With transition-state theory on r²SCAN+rVV10, we obtain for the reaction Hf(NMe2)4 → Hf(NMe2)3* + NMe2* (Hf(NMe2)4 = tetrakis(dimethylamido)hafnium) at a full inhibitor layer of (dimethylamino)trimethylsilane (bound by SiMe3(NMe2) → SiC5H14N* + ½ H2; 2.0 per nm²) on bare Co(0001) (1.47 nm² cell, gas at 10 Pa) (remark: not checked against measurements; a structure isn't fully relaxed; from a constrained structure, not a true saddle; the final products' energy is unknown; the inhibitors move aside, over an unknown barrier; with estimated vibrations) a log10 of the site-normalized net reaction rate in s⁻¹ at 150 °C, with competing channels neglected of -24.4, a log10 of the site-normalized net reaction rate in s⁻¹ at 250 °C, with competing channels neglected of -20.8 and a log10 of the site-normalized net reaction rate in s⁻¹ at 350 °C, with competing channels neglected of -18.3.

Calculations on the etch step Cl2(g) → Cl (on a further Si) + Cl (on a further Si), with the surface's Ge-Si and Ge-Si parted (the first reaction of Cl2 near the Ge-Ge back bond of (*Ge)2(*SiH)GeH) on Si₀.₅Ge₀.₅(100)-(2×1), with one H on each dimer atom (surface unit cell of 1.22 nm²) with HSE06-D3(BJ)//r²SCAN+rVV10 (remark: not checked against measurements; one random arrangement of the alloy; the path was followed in a higher electronic state) yield a ΔE_rxn (separated reactants → product) of -1.25 eV.